1. ScF$_3$(100) slab at its fivefold-coordinated site, ligand transfer F* + HCl → Cl* + HF, which hands Cl to a top Sc atom (originally bonded to 5 F), surface unit cell of 1.62 nm²: r2SCAN+rVV10 (remark: not checked against measurements) energy of the most strongly bound state found relative to the separated reactants -1.36 eV, energy change from the most tightly bound state found to the separated products 1.40 eV
2. GaF$_3$(01$\bar{1}$2) slab at its fivefold-coordinated site, ligand transfer F* + Al(C2H5)3 → C2H5* + AlF(C2H5)2, which hands C2H5 to a top Ga atom (originally bonded to 5 F), surface unit cell of 2.01 nm²: rev-vdW-DF2//r2SCAN+rVV10 (remark: not checked against measurements) energy of the most strongly bound state found relative to the separated reactants -3.19 eV, energy change from the most tightly bound state found to the separated products 2.39 eV
3. F-terminated m-HfO$_2$($\bar{1}$11) (18.3 F nm⁻²), ligand transfer F* + AlCl(CH3)2 → CH3* + AlFCl(CH3), which hands CH3 to a top Hf atom (originally bonded to 5 F and 3 O), surface unit cell of 1.31 nm²: r2SCAN+rVV10 (remark: not checked against measurements; the starting site has a lower form; the surface is metastable, as it has a lower form) energy of the most strongly bound state found relative to the separated reactants -1.57 eV
4. fluorinated β-Ga$_2$O$_3$(010) with 11.6×10¹⁴ F/cm², ligand transfer F* + GeCl4 → Cl* + GeFCl3, which hands Cl to a top Ga atom (originally bonded to 3 F and 2 O), surface unit cell of 1.37 nm²: rev-vdW-DF2//r2SCAN+rVV10 (remark: not checked against measurements; the surface is metastable, as it has a lower form) energy of the most strongly bound state found relative to the separated reactants -1.02 eV
5. fluorinated α-Al$_2$O$_3$(0001) with 10.2 F/nm², ligand transfer F* + HCl → Cl* + HF, which hands Cl to a top Al atom (originally bonded to 2 O and 2 F), surface unit cell of 1.37 nm²: r2SCAN+rVV10 (remark: not checked against measurements; the starting site has a lower form) energy of the most strongly bound state found relative to the separated reactants -0.69 eV, energy change from the most tightly bound state found to the separated products 0.90 eV
6. α-AlF3(01-12) at its sixfold site, ligand transfer F* + Al(C2H5)3 → C2H5* + AlF(C2H5)2, which hands C2H5 to a top Al atom (originally bonded to 6 F), 1.92 nm² cell: RPBE//r2SCAN+rVV10 (remark: not checked against measurements) energy of the most strongly bound state found relative to the separated reactants -0.44 eV
7. MgF2(110), ligand transfer F* + SiHCl(CH3)2 → Cl* + SiHF(CH3)2, which hands Cl to a top Mg atom (originally bonded to 5 F), 1.58 nm² cell: r2SCAN+rVV10 (remark: not checked against measurements) energy of the most strongly bound state found relative to the separated reactants -1.34 eV